Computed values

[transition-state theory on r2SCAN+rVV10] clean W(110), reaction HfCl4 → HfCl3* + Cl* at a full inhibitor layer of butanoic acid (bound by nPrCOOH → C4H7O* + O* + ½ H2; 4.0 per nm²), less one molecule per cell,, cell footprint 1.48 nm², gas pressure set to 10 Pa (remark: not checked against measurements; from a constrained structure, not a true saddle; the inhibitors move aside, over an unknown barrier; with estimated vibrations): log10 of the reverse rate constant in s⁻¹ (250 °C) = 12.5, log10 of the forward rate per site in s⁻¹, ignoring the reverse reaction (250 °C) = 4.1